HSE run on Ba2Cu2NpSe5 (C2/m) finished: calculated smallest direct band-gap energy Eg,dir = 1.36 eV
HSE run on Cs6Br3ClF2 (C2/m, #12) finished: calculated smallest direct band-gap energy Eg,dir = 5.60 eV, calculated band gap with SOC = 5.45 eV, calculated direct band gap with SOC = 5.45 eV
HSE run on K2LaAcTe4 (P2/m) finished: calculated smallest direct band-gap energy Eg,dir = 2.35 eV, calculated band gap with SOC = 2.02 eV, calculated direct band gap with SOC = 2.04 eV
HSE run on Na3BaAs2 (Immm, #71) finished: calculated smallest direct band-gap energy Eg,dir = 1.48 eV, calculated band gap with SOC = 1.40 eV